DFT results

Calculations on the C–Fe complex (C_O–Fe_Ga) in monoclinic Ga₂O₃ (charge +1, spin 2, on the Ga site with 6 O at a mean 2.00 Å and the O site with 3 Ga at a mean 1.87 Å, about Cs symmetry, nucleus: Fe with 5 O at 1.93 to 2.10 Å and 1 C at 2.09 Å, part of the defect and with the most spin) with DD-PBE0 on HSE06 geometries (remark: may be spin-contaminated) yield a site spin magnetisation (Voronoi-cell integration) of 4.041 electrons.
With r2SCAN on HSE06 geometries, we obtain for the Al–B complex (Al_Si–B_C) in 4H-SiC (4H polytype, charge -1, spin 1/2, on the hexagonal site of Si and the quasi-cubic site of C, about Cs symmetry, nucleus: C with 3 Si at 1.85 Å and 1 Al at 1.96 Å, 3.29 Å from the atom with the most spin) a site spin magnetisation (Voronoi-cell integration) of 0.031 electrons.
With PBEsol on HSE06 geometries, we obtain for the Al–Cu complex (Al_Hf–Cuᵢ) in m-HfO₂ (charge -1, spin 1/2, about C1 symmetry, nucleus: Hf with 7 O at 2.08 to 2.28 Å and 1 Cu at 2.60 Å, 2.6 Å from the atom with the most spin) (remark: this charge is never the stable one) a site spin magnetisation (Voronoi-cell integration) of 0.136 electrons.
Calculations on Au on Ga's site in InGaZnO4 in P2/m (Ga and Zn ordered in rows, charge -1, spin 1/2, about Cs symmetry, nucleus: Au with 5 O at 2.07 to 2.35 Å, part of the defect and with the most spin) with r2SCAN on HSE06 geometries yield a site spin magnetisation (Voronoi-cell integration) of 0.494 electrons.
Calculations on the Al–Ga complex (Al_Si–Ga_Si) in alpha-quartz SiO₂ in P3₂21 (charge -1, spin 1/2, about C1 symmetry, nucleus: Si with 4 O at 1.58 to 1.62 Å, 3.4 Å from the atom with the most spin) with PBEsol on HSE06 geometries yield a site spin magnetisation (Voronoi-cell integration) of 0.000 electrons.
Calculations on the Mg–Mo complex (Mg_In–Mo_In) in bixbyite In₂O₃ in Ia-3 (charge +1, spin 1/2, on the In site with 6 O at a mean 2.18 Å and the In site with 6 O at a mean 2.19 Å, about C1 symmetry, nucleus: Mo with 6 O at 1.81 to 2.20 Å, part of the defect and with the most spin) with DD-PBE0 on HSE06 geometries yield a site spin magnetisation (Voronoi-cell integration) of 0.815 electrons.
Calculations on the F–Sc complex (F_O–Sc_Hf) in ZrHfO₄ in Pc (polar orthorhombic phase, Hf and Zr in alternate (001) planes, charge +1, spin 1/2, on the O site with 2 Hf and 1 Zr at a mean 2.11 Å, about C1 symmetry, nucleus: F with 1 Sc at 2.15 Å, 1 Hf at 2.26 Å and 1 Zr at 2.27 Å, part of the defect, 2.95 Å from the atom with the most spin) with r2SCAN on HSE06 geometries (remark: a lower, rearranged state exists) yield a site spin magnetisation (Voronoi-cell integration) of -0.001 electrons.
Calculations on Cd incorporated on the Mg sublattice (Cd_Mg) in rock-salt MgO (charge +1, spin 1/2, about D2h symmetry, nucleus: Cd with 6 O at 2.14 to 2.22 Å, part of the defect, 2.14 Å from the atom with the most spin) with PBEsol on HSE06 geometries yield a site spin magnetisation (Voronoi-cell integration) of 0.120 electrons.